According to r²SCAN+rVV10, cubic Fe (100) on a B1 MgO (100) substrate (remark: this method failed a lab check: work of separation) has an ideal work of separation (W_sep) of 2.01 J m⁻².